Simulation summary

r²SCAN predicts that Cr3Fe2PdO8 (space group C2/m, No. 12) has a largest local spin magnetic moment μ_spin of 3.720 μ_B.